DFT results

Compound & System & Functional & Remark & E_t − E_v (+1/0), a-InGaZnO4 [eV] \\
\hline
substitutional N on the O site plus added H near the a-SiO2/a-InGaZnO4 heterointerface (interface model 2) & 6.4 Å into the amorphous InGaZnO4 from interface 1 & HISS & one site in one model; a metastable level in HSE06; its depth differs with its charge; the same calculation in HSE06 missed its lab check & 1.10 \\